Computed values

formula, symmetry, case, theory, result
AcMgAl3, "I-4m2, No. 119", spin-orbit: if heavy, "the Boltzmann equation for a metal (on r2SCAN's electron-phonon coupling, with PBEsol's spin-orbit correction)", "phonon-limited resistivity at 300 K in r2SCAN, with any correction for spin-orbit coupling 29.66 μΩ cm; phonon-limited resistivity at 300 K along the best direction in r2SCAN, with any correction for spin-orbit coupling 28.35 μΩ cm; ratio of the highest to the lowest resistivity by direction in r2SCAN, with any correction for spin-orbit coupling 1.15; mean free path of electrons at 300 K in r2SCAN, with any correction for spin-orbit coupling 9.9 nm; Drude lifetime of the electrons at 300 K 15.9 fs; resistivity at 300 K of a square wire 8 nm wide in r2SCAN, with any correction for spin-orbit coupling 59.6 μΩ cm"
ReAlSi, "I4mm, No. 107", -, "HSE06 with spin-orbit coupling where it matters, averaged at 300 K, over all directions", mean hole mass in HSE06 0.34 mₑ
Mo8B3, "P4, No. 75", (100) slab, r²SCAN, work function 4.42 eV
La3CCl3, "I4_132, No. 214", -, r²SCAN, lowest plasma frequency of any direction 1.60 eV; highest plasma frequency of any direction 1.60 eV; plasma frequency along a 1.60 eV; plasma frequency along b 1.60 eV; plasma frequency along c 1.60 eV; root-mean-square Fermi velocity 2.97 10⁵ m/s
Cu2CdSnSe2S2, "C2, No. 5", -, r²SCAN, bulk modulus 66 GPa
Y4CON2, "R-3m, No. 166", -, GGA-PBEsol, net magnetic moment 0.00 μB per atom
ScAlN2, "Pna2_1, No. 33", -, r²SCAN, calculated band gap 3.41 eV
Na4MgAlAs3, "C2/m, No. 12", temperature: 300, "Boltzmann equation in PET-MAD, on a structure that the potential relaxed and DFT didn't", "mean lattice thermal conductivity at 300 K by the Boltzmann equation in a learned potential 1.09 W/(m K); lattice thermal conductivity in its best direction at 300 K by the Boltzmann equation in a learned potential 1.20 W/(m K); lattice thermal conductivity in its worst direction at 300 K by the Boltzmann equation in a learned potential 0.91 W/(m K); ratio of the best direction's lattice thermal conductivity to the worst's at 300 K by the Boltzmann equation in a learned potential 1.32; mean lattice thermal conductivity with one isotope of each element at 300 K by the Boltzmann equation in a learned potential 1.09 W/(m K); mean width of the phonons, as a share of their frequency, at 300 K by the Boltzmann equation in a learned potential 5.73 %"
MoSi2-type FeAl2, -, -, r²SCAN, net magnetic moment 0.00 μB per atom
SrIn2P2, "P6_3/mmc, No. 194", -, r²SCAN, bulk modulus 57 GPa
Hf4Sb3Te5, Pmm2, -, r²SCAN, bulk modulus 77 GPa
Na3CaFe2(PO4)3, "R-3c, No. 167", -, r2SCAN+U, bulk modulus 106 GPa
Pd2PtAl6, "P4/mmm, No. 123", -, r²SCAN, density 6.12 g/cm³; energy above competing phases 56 meV/atom; cohesive energy 4.65 eV/atom; states at Fermi level 0.39 per eV per atom
Sc3ON, R-3, (11-23) surface, r²SCAN, work function 3.34 eV
Sc9Mo11Ge4Si12, "Pm, No. 6", element: Ge, "r2SCAN, harmonic", root-mean-square displacement of Ge along one axis at 298 K by r2SCAN 0.06 Å
PdSiSe, "P2_13, No. 198", -, r2SCAN+rVV10, calculated least direct gap 0.89 eV